When the reaction O-H* + MoF6 → O-MoF5* + HF on aminated monoclinic HfO2(001), with 3.8 bridging NH2 and 3.8 bridging OH per nm² (1.06 nm² cell, gas at 10 Pa) is calculated with transition-state theory on rev-vdW-DF2//r2SCAN+rVV10 (remark: this method missed its lab check on sticking probabilities; a lower path may exist; includes a surface proton's move; the slab has a lower form), the activation energy of the reaction from the adsorbed state, from the local Arrhenius slope at 250 °C is 0.69 eV and the log10 of the rate constant from the adsorbed state in s⁻¹ at 250 °C is 6.6.